First-principles data

Formula, Symmetry, System, Method, Result
AgPtCu2, P2/c, 4/4 SL, r²SCAN, avg. distance from Pt to its 12 NNs 2.700 Å; avg. distance from Ag to its 12 NNs 2.725 Å
VPdPt4, C2/m, -, r²SCAN, avg. distance from Pt to its 12 NNs 2.757 Å
VPdIr2Pt2, C2/m, 1/1 SL, r²SCAN, avg. distance from Pt to its 12 NNs 2.733 Å; avg. distance from Ir to its 12 NNs 2.734 Å